Computed values

Formula & Symmetry & Case & Theory & Result & measured \\
\hline
SnTe & Fm-3m & on the lattice of GeTe & PBEsol & mean nearest-neighbour distance 2.955 angstrom; ⟨d$_{NN}$⟩ (Sn site, 6-fold coordination) 2.955 angstrom & - \\
Ti4AlC2Sn & P-6m2 & +2.25% shear strain between [11-20] and [0001] & PBEsol & mean nearest-neighbour distance 2.291 angstrom; smallest first-neighbour distance of tin 2.900 angstrom; longest Sn–X distance (X = first-shell neighbor) 3.090 angstrom & - \\
BaCaZrTiO6 & F-43m & on the lattice of BaSrZrTiO6 & PBEsol & mean nearest-neighbour distance 2.157 angstrom; ⟨d$_{NN}$⟩ (Ca site, 12-fold coordination) 2.864 angstrom & - \\
Nd$_{2}$O$_{2}$S & P-3m1 & at the lattice parameters of Nd$_{2}$O$_{2}$Se & PBEsol & mean nearest-neighbour distance 2.476 angstrom; ⟨d$_{NN}$⟩ (S site, 6-fold coordination) 2.997 angstrom & - \\
W$_{2}$SiC & P4/mmm & at the lattice parameters of Ta$_{2}$SiC & PBE & mean nearest-neighbour distance 2.416 angstrom; ⟨d$_{NN}$⟩ (W site, 6-fold coordination) 2.419 angstrom & - \\
Ti3V2C2N3 & R3m & +1.8% shear strain between [0001] and [1-100] & LDA & mean nearest-neighbour distance 2.046 angstrom; smallest first-neighbour distance of nitrogen 2.038 angstrom; longest N–X distance (X = first-shell neighbor) 2.127 angstrom & - \\
wurtzite InAs & P6$_{3}$mc & - & PBEsol & mean nearest-neighbour distance 2.636 angstrom; a-axis length 4.298 angstrom; lattice parameter c 7.063 angstrom; ⟨d$_{NN}$⟩ (In site, 4-fold coordination) 2.638 angstrom & a = 4.274 Å (wurtzite) \\
InP & P6$_{3}$mc & at the lattice parameters of InAs & PBEsol & mean nearest-neighbour distance 2.633 angstrom; ⟨d$_{NN}$⟩ (P site, 4-fold coordination) 2.637 angstrom & - \\
inverse perovskite Ba$_{3}$PbO & - & (001) in-plane biaxial strain of -2.4%, no out-of-plane cell relaxation & PBEsol & mean nearest-neighbour distance 2.886 angstrom; smallest first-neighbour distance of lead 3.752 angstrom; longest Pb–X distance (X = first-shell neighbor) 3.799 angstrom & - \\
TaNbC$_{2}$ & P4/mmm & at the lattice parameters of TaNbN$_{2}$ & PBE & mean nearest-neighbour distance 2.207 angstrom; ⟨d$_{NN}$⟩ (C site, 6-fold coordination) 2.208 angstrom & - \\
HfTi$_{2}$VO$_{8}$ & Pmmm & -3% [001] uniaxial strain, lateral dimensions fixed & PBEsol & mean nearest-neighbour distance 1.933 angstrom; smallest first-neighbour distance of oxygen 1.899 angstrom; longest O–X distance (X = first-shell neighbor) 2.021 angstrom & - \\
Sc$_{3}$B$_{5}$Sb$_{8}$ & P3m1 & at the lattice parameters of Al$_{3}$B$_{5}$Sb$_{8}$ & PBE+D3(BJ) & mean nearest-neighbour distance 2.320 angstrom; avg. 1NN shell distance (Sc site) 2.829 angstrom & - \\
PbSiBi$_{2}$ & R3m & at the lattice parameters of PbGeBi$_{2}$ & LDA & mean nearest-neighbour distance 2.980 angstrom; ⟨d$_{NN}$⟩ (Si site, 6-fold coordination) 2.924 angstrom & - \\
BaPbO$_{3}$ & Pm-3m & at the lattice parameters of BaMoO$_{3}$ & PBEsol & mean nearest-neighbour distance 2.173 angstrom; ⟨d$_{NN}$⟩ (Pb site, 6-fold coordination) 2.007 angstrom & - \\
MgTi$_{2}$P$_{2}$O$_{10}$ & P2$_{1}$/c & +1.5% [010]/[100] shear strain & PBEsol & mean nearest-neighbour distance 1.627 angstrom; smallest first-neighbour distance of phosphorus 1.534 angstrom; longest P–X distance (X = first-shell neighbor) 1.548 angstrom & - \\
MgZn$_{2}$Se$_{3}$ & Imm2 & +4.5% [001] uniaxial strain, lateral dimensions fixed & r²SCAN & mean nearest-neighbour distance 2.507 angstrom; smallest first-neighbour distance of selenium 2.490 angstrom; longest Se–X distance (X = first-shell neighbor) 2.614 angstrom & - \\
K$_{2}$AuGaI$_{6}$ & P4/mmm & at the lattice parameters of K$_{2}$AuInI$_{6}$ & PBE & mean nearest-neighbour distance 3.146 angstrom; ⟨d$_{NN}$⟩ (Ga site, 6-fold coordination) 2.910 angstrom & - \\
TaSnSe$_{4}$ & - & two-dimensional structure, in-plane ε$_{xx}$ = ε$_{yy}$ = +1.2% & PBEsol & mean nearest-neighbour distance 2.627 angstrom; geometric thickness (center to center of the outermost atoms) 3.400 angstrom; smallest first-neighbour distance of tantalum 2.576 angstrom; longest Ta–X distance (X = first-shell neighbor) 2.622 angstrom & - \\
Ga3PAs2 & P3m1 & on the lattice of In3PAs2 & PBE & mean nearest-neighbour distance 2.617 angstrom; ⟨d$_{NN}$⟩ (Ga site, 4-fold coordination) 2.647 angstrom & - \\
ZrSnSe$_{4}$ & P2/m & (100) in-plane biaxial strain of +3%, no out-of-plane cell relaxation & PBE+D3(BJ) & mean nearest-neighbour distance 2.725 angstrom; smallest first-neighbour distance of selenium 2.708 angstrom; longest Se–X distance (X = first-shell neighbor) 2.832 angstrom & - \\
LiMg$_{14}$BiO$_{16}$ & P4/mmm & (001) in-plane biaxial strain of +2%, no out-of-plane cell relaxation & PBEsol & mean nearest-neighbour distance 2.086 angstrom; smallest first-neighbour distance of lithium 2.158 angstrom; longest Li–X distance (X = first-shell neighbor) 2.248 angstrom & - \\
HfTeF2 & P4/mmm & +2% biaxial strain in the (001) plane, other dimensions held & PBEsol & mean nearest-neighbour distance 2.254 angstrom & - \\
TaNbCo$_{6}$ & P-6m2 & (0001) in-plane biaxial strain of +2.4%, no out-of-plane cell relaxation & PBEsol & mean nearest-neighbour distance 2.501 angstrom; smallest first-neighbour distance of niobium 2.598 angstrom; longest Nb–X distance (X = first-shell neighbor) 2.617 angstrom & - \\
WMoSe$_{2}$Te$_{2}$ & Pm & +5.4% [100]/[010] shear strain & PBE+D3(BJ) & mean nearest-neighbour distance 2.605 angstrom; smallest first-neighbour distance of molybdenum 2.512 angstrom; longest Mo–X distance (X = first-shell neighbor) 2.920 angstrom & - \\